MgBeO$_{2}$ (magnesium beryllium oxide) [Pna2$_{1}$] was studied in DFT-r2SCAN, where its P$_{s}$ equals 93.4 μC cm⁻², its switching energy barrier ΔE (upper limit) equals 134 meV atom⁻¹, its upper bound on the polar well depth equals 134 meV atom⁻¹, its upper limit of the intrinsic coercive field equals 39.8 MV/cm and its nonpolar reference energy per atom above the polar state equals 134 meV atom⁻¹.
Ba2AgN [R3m] was studied in r2SCAN+rVV10, where its P$_{s}$ equals 2.2 μC cm⁻², its switching energy barrier ΔE (upper limit) equals 25.9 meV atom⁻¹, its upper bound on the polar well depth equals 1.3 meV atom⁻¹ and its nonpolar reference energy per atom above the polar state equals 1.3 meV atom⁻¹.
Within DFT-r2SCAN, ScAl3C3 [P63/mmc] is found to have a P$_{s}$ of 0.0 μC cm⁻².
GaLaOSe$_{2}$ [Pca2$_{1}$] was studied in DFT-r2SCAN, where its P$_{s}$ equals 26.5 μC cm⁻², its switching energy barrier ΔE (upper limit) equals 46.3 meV atom⁻¹, its upper bound on the polar well depth equals 46.3 meV atom⁻¹, its upper limit of the intrinsic coercive field equals 20.7 MV/cm and its nonpolar reference energy per atom above the polar state equals 46.3 meV atom⁻¹.
CaGa4O7 [Pmn21] was studied in DFT-r2SCAN, where its P$_{s}$ equals 83.4 μC cm⁻², its switching energy barrier ΔE (upper limit) equals 64.5 meV atom⁻¹, its upper bound on the polar well depth equals -19.8 meV atom⁻¹, its upper limit of the intrinsic coercive field equals 30.1 MV/cm and its nonpolar reference energy per atom above the polar state equals -19.8 meV atom⁻¹.
Within DFT-r2SCAN, Bi6TiO8(PO4)2 [C2] is found to have a P$_{s}$ of 35.0 μC cm⁻², a switching energy barrier ΔE (upper limit) of 12.8 meV atom⁻¹, an upper bound on the polar well depth of 12.8 meV atom⁻¹, an upper limit of the intrinsic coercive field of 6.7 MV/cm and a nonpolar reference energy per atom above the polar state of 12.8 meV atom⁻¹.
BaPdO$_{3}$ (barium palladium oxide) [P6$_{3}$cm] was studied in DFT-r2SCAN, where its P$_{s}$ equals 9.6 μC cm⁻², its switching energy barrier ΔE (upper limit) equals 4.1 meV atom⁻¹, its upper bound on the polar well depth equals 4.1 meV atom⁻¹, its upper limit of the intrinsic coercive field equals 7.0 MV/cm and its nonpolar reference energy per atom above the polar state equals 4.1 meV atom⁻¹.
Within r2SCAN+U, Zn2FeSbO6 [R3] is found to have a P$_{s}$ of 56.9 μC cm⁻², a switching energy barrier ΔE (upper limit) of 17.0 meV atom⁻¹, an upper bound on the polar well depth of 15.7 meV atom⁻¹, an upper limit of the intrinsic coercive field of 12.7 MV/cm and a nonpolar reference energy per atom above the polar state of 15.7 meV atom⁻¹.
CaBi$_{2}$Ta$_{2}$O$_{9}$ (calcium bismuth tantalum oxide) [Cmc2$_{1}$] was studied in DFT-r2SCAN, where its P$_{s}$ equals 41.4 μC cm⁻², its switching energy barrier ΔE (upper limit) equals 12.5 meV atom⁻¹, its upper bound on the polar well depth equals 12.5 meV atom⁻¹, its upper limit of the intrinsic coercive field equals 5.5 MV/cm and its nonpolar reference energy per atom above the polar state equals 12.5 meV atom⁻¹.
Within r2SCAN+rVV10, InSbSe$_{5}$Sr$_{2}$ [Cmc2$_{1}$] is found to have a P$_{s}$ of 26.9 μC cm⁻², a switching energy barrier ΔE (upper limit) of 111 meV atom⁻¹, an upper bound on the polar well depth of 111 meV atom⁻¹, an upper limit of the intrinsic coercive field of 58.2 MV/cm and a nonpolar reference energy per atom above the polar state of 111 meV atom⁻¹.
CuV$_{4}$O$_{11}$ (copper vanadium oxide) [Cm] was studied in DFT-r2SCAN, where its P$_{s}$ equals 36.7 μC cm⁻², its switching energy barrier ΔE (upper limit) equals 3.3 meV atom⁻¹, its upper bound on the polar well depth equals 3.3 meV atom⁻¹, its upper limit of the intrinsic coercive field equals 2.0 MV/cm and its nonpolar reference energy per atom above the polar state equals 3.3 meV atom⁻¹.
Within DFT-r2SCAN, PbZrO3 [Pba2] is found to have a P$_{s}$ of 43.2 μC cm⁻², a switching energy barrier ΔE (upper limit) of 2.5 meV atom⁻¹, an upper bound on the polar well depth of 2.5 meV atom⁻¹, an upper limit of the intrinsic coercive field of 0.9 MV/cm and a nonpolar reference energy per atom above the polar state of 2.5 meV atom⁻¹.
Within r2SCAN+rVV10, BaSrZnAs2 [Cmc21] is found to have a P$_{s}$ of 10.8 μC cm⁻², a switching energy barrier ΔE (upper limit) of 41.3 meV atom⁻¹, an upper bound on the polar well depth of 41.3 meV atom⁻¹, an upper limit of the intrinsic coercive field of 29.5 MV/cm and a nonpolar reference energy per atom above the polar state of 41.3 meV atom⁻¹.
LiNbO3-type FeO$_{3}$Sc was studied in r2SCAN+U, where its P$_{s}$ equals 101 μC cm⁻², its switching energy barrier ΔE (upper limit) equals 144 meV atom⁻¹, its upper bound on the polar well depth equals 144 meV atom⁻¹, its upper limit of the intrinsic coercive field equals 32.7 MV/cm and its nonpolar reference energy per atom above the polar state equals 144 meV atom⁻¹.
Within DFT-r2SCAN, K$_{5}$InMo$_{4}$O$_{16}$ (potassium indium molybdenum oxide) [C2/c] is found to have a P$_{s}$ of 0.0 μC cm⁻².
Ba$_{3}$Y$_{4}$O$_{9}$ (barium yttrium oxide) [R32] was studied in DFT-r2SCAN, where its P$_{s}$ equals 0.0 μC cm⁻².
Within DFT-r2SCAN, ZnO (zinc oxide) [P3m1] is found to have a P$_{s}$ of 86.4 μC cm⁻², a switching energy barrier ΔE (upper limit) of 159 meV atom⁻¹, an upper bound on the polar well depth of 55.9 meV atom⁻¹, an upper limit of the intrinsic coercive field of 114 MV/cm and a nonpolar reference energy per atom above the polar state of 100 meV atom⁻¹.
Within DFT-r2SCAN, Zn3MoN4 [Pmn21] is found to have a P$_{s}$ of 132 μC cm⁻², a switching energy barrier ΔE (upper limit) of 205 meV atom⁻¹, an upper bound on the polar well depth of 205 meV atom⁻¹, an upper limit of the intrinsic coercive field of 34.5 MV/cm and a nonpolar reference energy per atom above the polar state of 205 meV atom⁻¹.
CaNi2TeO6 [R3] was studied in r2SCAN+U, where its P$_{s}$ equals 75.9 μC cm⁻², its switching energy barrier ΔE (upper limit) equals 200 meV atom⁻¹, its upper bound on the polar well depth equals 61.4 meV atom⁻¹, its upper limit of the intrinsic coercive field equals 144 MV/cm and its nonpolar reference energy per atom above the polar state equals 61.4 meV atom⁻¹.
Within r2SCAN+U+rVV10, F$_{11}$OV$_{3}$ [P2$_{1}$] is found to have a P$_{s}$ of 21.6 μC cm⁻² and a switching energy barrier ΔE (upper limit) of 21.2 meV atom⁻¹.
Sr$_{2}$C$_{3}$ (strontium carbide) [Fdd2] was studied in DFT-r2SCAN, where its P$_{s}$ equals 4.1 μC cm⁻², its switching energy barrier ΔE (upper limit) equals 6.2 meV atom⁻¹, its upper bound on the polar well depth equals 6.2 meV atom⁻¹, its upper limit of the intrinsic coercive field equals 18.1 MV/cm and its nonpolar reference energy per atom above the polar state equals 6.2 meV atom⁻¹.
CdZnS2 [Pmc21] was studied in DFT-r2SCAN, where its P$_{s}$ equals 58.2 μC cm⁻², its switching energy barrier ΔE (upper limit) equals 146 meV atom⁻¹, its upper bound on the polar well depth equals 146 meV atom⁻¹, its upper limit of the intrinsic coercive field equals 30.9 MV/cm and its nonpolar reference energy per atom above the polar state equals 146 meV atom⁻¹.
Within r2SCAN+U, Sr2MnGaO5 [Ima2] is found to have a P$_{s}$ of 30.8 μC cm⁻² and a switching energy barrier ΔE (upper limit) of 65.3 meV atom⁻¹.
tetragonal perovskite BaO$_{3}$Ti was studied in DFT-r2SCAN, where its P$_{s}$ equals 40.0 μC cm⁻², its switching energy barrier ΔE (upper limit) equals 6.7 meV atom⁻¹, its upper bound on the polar well depth equals 6.7 meV atom⁻¹, its upper limit of the intrinsic coercive field equals 3.2 MV/cm and its nonpolar reference energy per atom above the polar state equals 6.7 meV atom⁻¹. When BaO3Ti (P4mm) is measured, the spontaneous polarisation is 25 μC/cm² (tetragonal perovskite, 298 K).
C$_{6}$H$_{2}$NF$_{5}$ [Cc] was studied in r2SCAN+rVV10, where its P$_{s}$ equals 2.9 μC cm⁻², its switching energy barrier ΔE (upper limit) equals 4.8 meV atom⁻¹, its upper bound on the polar well depth equals 4.8 meV atom⁻¹, its upper limit of the intrinsic coercive field equals 39.3 MV/cm and its nonpolar reference energy per atom above the polar state equals 4.8 meV atom⁻¹.
Within DFT-r2SCAN, BaSrGa$_{4}$O$_{8}$ (barium strontium gallium oxide) [Imm2] is found to have a P$_{s}$ of 84.9 μC cm⁻², a switching energy barrier ΔE (upper limit) of 97.8 meV atom⁻¹, an upper bound on the polar well depth of 97.8 meV atom⁻¹, an upper limit of the intrinsic coercive field of 31.7 MV/cm and a nonpolar reference energy per atom above the polar state of 97.8 meV atom⁻¹.
CrVS$_{4}$ (chromium vanadium sulfide) [P$\bar{6}$m2] was studied in r2SCAN+rVV10, where its P$_{s}$ equals 0.0 μC cm⁻².
CaBi2TiO6 [R3] was studied in DFT-r2SCAN, where its P$_{s}$ equals 109 μC cm⁻², its switching energy barrier ΔE (upper limit) equals 90.8 meV atom⁻¹, its upper bound on the polar well depth equals 7.6 meV atom⁻¹, its upper limit of the intrinsic coercive field equals 38.2 MV/cm and its nonpolar reference energy per atom above the polar state equals 7.6 meV atom⁻¹.
SrZn$_{2}$Ti$_{2}$O$_{7}$ (strontium zinc titanium oxide) [Imm2] was studied in DFT-r2SCAN, where its P$_{s}$ equals 98.7 μC cm⁻², its switching energy barrier ΔE (upper limit) equals 23.3 meV atom⁻¹, its upper bound on the polar well depth equals 20.4 meV atom⁻¹, its upper limit of the intrinsic coercive field equals 13.6 MV/cm and its nonpolar reference energy per atom above the polar state equals 20.4 meV atom⁻¹.
CH$_{5}$MnO$_{4}$P [Pnma] was studied in r2SCAN+rVV10, where its P$_{s}$ equals 0.0 μC cm⁻².
Within r2SCAN+U, alpha-CrF$_{6}$Li$_{3}$ is found to have a P$_{s}$ of 0.0 μC cm⁻², a switching energy barrier ΔE (upper limit) of 13.1 meV atom⁻¹, an upper bound on the polar well depth of 13.1 meV atom⁻¹ and a nonpolar reference energy per atom above the polar state of 13.1 meV atom⁻¹.
Within DFT-r2SCAN, InLaOSe$_{2}$ [Aem2] is found to have a P$_{s}$ of 15.9 μC cm⁻², a switching energy barrier ΔE (upper limit) of 2.4 meV atom⁻¹, an upper bound on the polar well depth of 2.4 meV atom⁻¹, an upper limit of the intrinsic coercive field of 1.7 MV/cm and a nonpolar reference energy per atom above the polar state of 2.4 meV atom⁻¹.